First-principles data

Formula  Symmetry  Case  Functional  Remark  Result
Ni2Si  Pnma  V_Ni–O complex, lowest-energy Ni site, O coordinated by 2 Si and 2 Ni  r²SCAN  -  minimum O-Si distance 1.71 angstrom; minimum O-Ni distance 2.06 angstrom; distance from O to the nearest ideal Ni lattice site (vacant) 1.56 angstrom
TiSi2  Cmcm  O trapped at a vacancy of Si, the lowest of the inequivalent Si sites, O next to 1 Si and 2 Ti  r²SCAN  -  minimum O-Si distance 1.72 angstrom; minimum O-Ti distance 2.06 angstrom; distance from O to the nearest ideal Si lattice site (vacant) 0.84 angstrom
O interstitial at the (011) twin boundary of MnP-type NiSi  -  number of solute atoms per unit GB area = 3.01 nm⁻²  r²SCAN  -  shortest O–Si interatomic distance 1.65 angstrom; shortest O–Ni interatomic distance 1.98 angstrom; q_Bader(O solute) -1.43 e; additional expansion perpendicular to the boundary plane vs. the clean boundary 0.34 angstrom
O at the asymmetric 60° grain boundary (-9 3 4)/(-5 -1 20) in C11b MoSi2  -  lowest arrangement found, 3.32 solute atoms per nm²  r²SCAN  the solute changed the boundary's structure; a lower structure may exist  shortest O–Si interatomic distance 1.67 angstrom; mean QTAIM charge of the O solute atoms -1.59 e; mean volume of the Voronoi polyhedra centred on solute oxygen atoms 12.1 Å³
O-decorated interface (14.7 O/nm²) between two Si-terminated fluorite CoSi2(111) crystals  -  layers listed bottom-up, with close-packed rows aligned and the two leads in twin orientation  r²SCAN  an idealized interface  shortest O–Si interatomic distance 1.60 angstrom; shortest O–Co interatomic distance 2.11 angstrom